{"formula": "trigonal ordered W0.5Mo0.5Se0.75Te1.25", "sg": "P3m1", "case": "-3% (0001) biaxial strain", "xc": "rev-vdW-DF2", "harmonic mean of the directional hole effective masses [m_0]": 0.609, "elastic strain energy [meV atom⁻¹]": 24.91, "direction-averaged in-plane stress σ_ip (positive for tension) [GPa]": -5.901}
{"formula": "YAgO2", "sg": "P63/mmc", "xc": "PBEsol", "cell volume per atom [Å³ per atom]": 16.1}
{"formula": "orthorhombic La3TaS7", "sg": "Cmcm", "xc": "SevenNet-l3i5 (machine-learned potential)", "formation enthalpy [eV/atom]": -1.78}
{"formula": "CCl3F3Si", "sg": "C2/m", "case": "+2.4% uniaxial strain along [100], other dimensions held", "xc": "r²SCAN+D3(BJ)-ATM", "remark": "doubtful", "harmonic mean of the directional hole effective masses [m_0]": 2.781}